Q: What does r²SCAN give for AgPd₂SnSe₄ (P-3m1)?
A: The density is 7.48 g/cm³, the energy above competing phases is 141 meV/atom, the cohesive energy is 3.28 eV/atom and the states at Fermi level is 0.63 per eV per atom.